Calculated properties

| formula | symmetry | functional | electronic density of states near the Fermi level (within about 0.4 eV) [states/eV per atom] |
|---|---|---|---|
| TaNb5Ir2 | P-4m2 | PBEsol | 0.731 |